Na2KSbO4 [I-42m, #121] by PBEsol (remark: doubtful) -> orientationally averaged effective hole mass (harmonic average) 4.329 m_0
ZnInTlMgF6 [F-43m, #216] by AM05+U (remark: doubtful) -> orientationally averaged effective hole mass (harmonic average) 1.165 m_0
ordered Ba2.5Sr0.5OS2 [C2/m, #12] by r2SCAN -> orientationally averaged effective hole mass (harmonic average) 0.706 m_0, maximum phonon frequency at Γ (simulation cell) 305.5 1/cm, energy relative to the composition-weighted average of Ba3OS2 and Sr3OS2 in their P-3m1 forms 0.184 meV/atom
Zn3Hg3S4Se2 [P3m1, #156] by r2SCAN -> orientationally averaged effective hole mass (harmonic average) 0.245 m_0
Rb2CsAt3 [P-3m1, #164] by LDA -> orientationally averaged effective hole mass (harmonic average) 0.759 m_0, Voigt–Reuss–Hill shear modulus 5.76 GPa, modulus of elasticity (Hill average) 15.04 GPa, C11 20.79 GPa, C12 6.91 GPa
RbAlTe2 [C2/c] by mBEEF (remark: doubtful: it relaxed to a cell whose proportions differ from the given one's by over 8%) -> orientationally averaged effective hole mass (harmonic average) 1.188 m_0
ScAsO3 [R3m, #160] by TM -> orientationally averaged effective hole mass (harmonic average) 1.845 m_0
NaLiMgS2 [P3m1] by vdW-DF2 (remark: doubtful) -> orientationally averaged effective hole mass (harmonic average) 1.110 m_0
Ba2SeF2 [I4/mmm, #139] by HLE17 (remark: doubtful) -> orientationally averaged effective hole mass (harmonic average) 1.406 m_0
Ba2ScVO6 [Fm-3m] by MGGAC (remark: doubtful) -> orientationally averaged effective hole mass (harmonic average) 1.406 m_0
NbLi3Se3Te [R3m, #160] by r2SCAN (remark: doubtful) -> orientationally averaged effective hole mass (harmonic average) 1.545 m_0
PbGe3O8 [Cmmm, #65] by vdW-DF (remark: doubtful: the gap is so narrow that the bands may be inverted) -> orientationally averaged effective hole mass (harmonic average) 1.540 m_0
ordered Cd0.25Hg0.25Zn0.5S [P3m1, #156] by PBEsol -> orientationally averaged effective hole mass (harmonic average) 0.298 m_0, Voigt–Reuss–Hill shear modulus 22.32 GPa, modulus of elasticity (Hill average) 60.25 GPa, C11 92.59 GPa, C12 50.34 GPa
ordered Sr0.5Ca0.5PbTe0.5Se0.5S [Pm, #6] by r2SCAN-L -> orientationally averaged effective hole mass (harmonic average) 0.424 m_0, energy relative to the composition-weighted average of SrCaPb2TeS3 and SrCaPb2TeSe3 in their Pm forms -8.929 meV/atom
Sr2SeF2 [I4/mmm, #139] by r2SCAN+SOC (remark: doubtful) -> orientationally averaged effective hole mass (harmonic average) 0.780 m_0
ordered Na2CdSTe0.5Se0.5 [Cm, #8] by TASK -> orientationally averaged effective hole mass (harmonic average) 0.767 m_0
CsK2TlCl4 [P2/m] by r2SCAN -> orientationally averaged effective hole mass (harmonic average) 1.847 m_0
AlGaInN3 [P3m1, #156] by r2SCAN (remark: doubtful) -> orientationally averaged effective hole mass (harmonic average) 0.466 m_0
PtSn2S4Se2 [P3m1, #156] by r2SCAN+D3(BJ) -> orientationally averaged effective hole mass (harmonic average) 1.472 m_0
PdSr2H4 [I4/mmm, #139] by LMBJ -> orientationally averaged effective hole mass (harmonic average) 1.143 m_0
H2AlBr5 [P1, #1] by HSE06+D3(BJ) (remark: doubtful) -> orientationally averaged effective hole mass (harmonic average) 1.812 m_0
Ga2Al2LuN5 [R3m, #160] by r2SCAN -> orientationally averaged effective hole mass (harmonic average) 0.721 m_0
SnBaNaK [F-43m, #216] by PBEsol -> orientationally averaged effective hole mass (harmonic average) 0.469 m_0, Voigt–Reuss–Hill shear modulus 10.59 GPa, modulus of elasticity (Hill average) 26.86 GPa, C11 30.72 GPa, C12 13.59 GPa
Fr2SeS2 [Cmc2_1, #36] by rMS-RPBEl -> orientationally averaged effective hole mass (harmonic average) 5.181 m_0, energy relative to the composition-weighted average of Fr2Se3 and Fr2S3 in their Cmc21 forms 4.699 meV/atom